Simulation summary

GaB3As4 in P-43m by MACE-MPA-0 (machine-learned potential) => mixing energy relative to BAs and GaAs in the F-43m structure 194.4 meV/atom